Simulation summary

1. one H₂O impurity, intact or dissociated to a hydroxyl pair, in a-In-Ga-O (In:Ga = 2:1), mean over void-neighbouring sites, Fermi level at the conduction band minimum, with gaseous water as reference: HSE06 (relaxed in HSE06) (remark: a learned potential made the glass; not checked against measurements, and a related check on crystals missed; without dispersion) formation enthalpy, charge 0, dissociated into two hydroxyls -0.84 eV
2. neutral Si–N hydrolysis of SiF3-NHSi(NH2)3 (Si3N4 cluster model) in water, +3 explicit H2O, pure H2O, associative: ωB97M-V/SMD//B3LYP-D4 (remark: this method missed its lab check; in ωB97M-V/SMD it lies below a neighboring minimum, so is no barrier from that side) ΔG of TS2 vs. separated reactants (H transfer, 25 °C) 12.2 kJ/mol
3. reaction Al(C2H5)2(EtCp)* → Al(C2H5)(EtCp)* + C2H5* on Al/Ru-terminated RuAl(110): rev-vdW-DF2 (remark: this method missed its lab check) transition-state level on the energy profile, with the gas-phase reactant as zero -3.20 eV
4. rhombohedral indium gallium zinc oxide (ZnInGaO4) in R3m, manganese dopant on an indium site, ordered configuration, +1 charge state, 3 unpaired spins: HSE06 hybrid DFT (remark: its small supercell probably lowers the symmetry) Mn self-force constant along the softest principal axis 20.2 eV/Å², Mn self-force constant in the principal direction of intermediate stiffness 24.5 eV/Å², on-site force constant of Mn along the stiffest direction 24.6 eV/Å²
5. the reaction CH3NH2* → CH2NH2* + H* on Al/Cu-terminated θ-CuAl2(101): harmonic transition-state theory on optB88-vdW//rev-vdW-DF2 (remark: the same calculation in rev-vdW-DF2 missed its lab check on barriers) log10 of the forward rate coefficient in s⁻¹ at 200 °C -4.7, log10 of the forward rate coefficient in s⁻¹ at 300 °C -1.8, log10 of the forward rate coefficient in s⁻¹ at 400 °C 0.3, 300 °C reverse rate constant per site at unit coverages, log10(k/s⁻¹) 0.7, base-10 logarithm of the reactive sticking coefficient at 300 °C -9.5
6. Si-site P complexed with H in the vicinity of the Si(001)–HfSiO4 interface, d = 3.2 Å into Si, interface 1: upper Si(001)/HfSiO4: HISS (remark: one site in one model; its depth differs with its charge; not checked against measurements) defect passivation energy with chemical potentials set by H2 molecules (Fermi energy at Si midgap, negative if exothermic) 0.24 eV
7. amorphous In-Zn oxide (In:Zn = 1:5), O atom (neighbours Zn at 1.98 Å (which has 4 O), Zn at 1.98 Å (5 O), Zn at 2.10 Å (4 O), In at 2.22 Å (5 O)), defect-free, quenched sample 1, 1 eV broadening, energy scale calibrated to ZnO's measured peak: r2SCAN with a full core hole (remark: not checked against measurements; a learned potential made the glass) O K-edge XANES peak height (absolute cross section, peak 1 of 3) 1.13 Mb, oxygen K-edge photoabsorption cross section at peak 2 of 3 0.52 Mb, O K-edge absorption cross section at the 3rd of 3 peaks 0.55 Mb
8. interstitial Zr in a-SiCN:H with 39 at.% H, q = +3 e, Fermi level in mid-gap, arithmetic mean over the global-minimum sites of the cells: r2SCAN meta-GGA (remark: not checked against measurements; the glass is a bond-switching model; the glass settled further in some cells) insertion energy relative to bulk Zr 4.65 eV, formation energy with μ_Zr set to the energy of an isolated Zr atom -1.02 eV